Computed values

PdNb2SeS5, sheet / PBEsol / energy of formation: -0.89 eV per atom
CoNi₃Si₈ in Pm-3m, neutral antisite Si on the Ni sublattice, 24-atom supercell / MS2 / density of states within about 0.4 eV of the Fermi level: 0.256 states/eV per atom
Al2PAs in R3m, (11-20) surface, 11.9 Å film / PBE+D3 / ionization potential: 5.48 eV
GeTeTh in I4/mmm / r2SCAN (remark: doubtful) / density of states within about 0.4 eV of the Fermi level: 0.202 states/eV per atom